| Crystal | Theory | W_sep [J m-2] | Smallest cross-interface atomic separation [Å] | Dipole potential step across the interface [eV] |
|---|---|---|---|---|
| film of orthorhombic AlInN2(010) [wurtzite (10-10)] on cubic Cs2GeF6(111) | r²SCAN+rVV10 | 0.62 | 2.57 | 1.84 |